{"formula": "Ca6Li2Mg3S12Zr", "sg": "C2/m, #12", "case": "(132) slab", "xc": "DFT-r2SCAN", "surface energy per unit area [J/m^2]": 0.47}
{"formula": "GaLi3O3", "sg": "R-3, #148", "xc": "r2SCAN+rVV10", "incompressibility [GPa]": 123}
{"formula": "CuLaO3", "sg": "R-3c, #167", "xc": "DFT-HSE06", "E_form [eV atom⁻¹]": -2.00}
{"formula": "N4NbTi5", "sg": "Pmmm, #47", "xc": "DFT-r2SCAN", "incompressibility [GPa]": 223}
{"formula": "Ir2O9Se3", "sg": "P63/m, #176", "xc": "a learned potential, on slabs that it relaxed and DFT didn't", "average surface energy of the equilibrium crystal shape from slabs relaxed with a machine-learned potential rather than DFT [J/m^2]": 0.60, "surface area share of the dominant form in the equilibrium morphology (slabs relaxed by ML potential, not DFT) [%]": 62, "equilibrium crystal shape (ECS) flatness (slabs relaxed by ML potential, not DFT)": 1, "elongation of the equilibrium crystal shape from slabs relaxed with a machine-learned potential rather than DFT": 1.62, "Wulff shape sphericity (MLIP-relaxed slabs, no DFT relaxation)": 0.90}
{"formula": "C8CsTe", "sg": "P-1, #2", "case": "(001) slab", "xc": "r2SCAN+rVV10", "work function [eV]": 3.78}
{"formula": "TaNb2C2", "sg": "R-3m", "xc": "DFT-r2SCAN", "magnetization M [μB/atom]": 0.00}
{"formula": "In2NNa2Th2", "sg": "P-3m1, #164", "xc": "r2SCAN+rVV10", "E_form [eV atom⁻¹]": -0.53}
{"formula": "MgNiZrTi3O10", "sg": "P-1", "xc": "DFT-HSE06", "highest magnetic moment on any atom [μB]": 1.70, "saturation magnetic polarisation J_s [T]": 0.00, "energy by which FM order is favored over the best competing order [meV per magnetic atom]": -1}
{"formula": "Fe4O9Sb2", "sg": "Pbam, #55", "case": "(100) slab, slab: large", "xc": "the study of adsorption in HSE06+D4 (starting from r2SCAN's structures)", "ΔE_H* (HSE06+D4) [eV]": -0.93}
{"formula": "Al2BaGe2", "sg": "P-3m1, #164", "xc": "DFT-r2SCAN", "magnetization M [μB/atom]": 0.00}
{"formula": "CsMo3RbSb3Se3Tc3", "sg": "P21/m, #11", "xc": "r2SCAN+rVV10", "E_form [eV atom⁻¹]": -0.50}
{"formula": "Cu2SSe2Si", "sg": "Cmc21, #36", "case": "(100) slab", "xc": "r2SCAN+rVV10", "ionization potential [eV]": 5.13}
{"formula": "AuCuGa2S4", "sg": "I-4, #82", "xc": "DFT-HSE06", "calculated bandgap energy [eV]": 1.63}
{"formula": "CCa2HfN2O2Y2", "sg": "P4/nmm, #129", "xc": "DFT-r2SCAN", "E_form [eV atom⁻¹]": -2.24}
{"formula": "PdGa5Al3O14", "sg": "Cm", "case": "(010) surface", "xc": "DFT-r2SCAN", "surface energy per unit area [J/m^2]": 2.00}